Simulation summary

A dilute Ag solute in InSnSb (P3m1) was studied in r²SCAN+rVV10, where its dissolution energy of silver equals 0.10 eV, its dissolution energy of silver at saturation equals 0.10 eV and its misfit volume of Ag equals -9.8 Å³. Dilute-limit Ag incorporation in W<sub>8</sub>Cr (#139) was studied in r2SCAN meta-GGA, where its dissolution energy of silver equals 2.30 eV, its dissolution energy of silver at saturation equals 2.30 eV and its misfit volume of Ag equals 0.7 Å³. Within r2SCAN meta-GGA, dilute-limit Ag incorporation in ScHf<sub>4</sub>N<sub>5</sub> (#166) is found to have a dissolution energy of silver of 2.17 eV, a dissolution energy of silver at saturation of 2.17 eV and a misfit volume of Ag of 3.5 Å³. A dilute Ag solute in Ta4CN (C2/m) was studied in r2SCAN meta-GGA, where its dissolution energy of silver equals 2.25 eV, its dissolution energy of silver at saturation equals 2.25 eV and its misfit volume of Ag equals 2.0 Å³.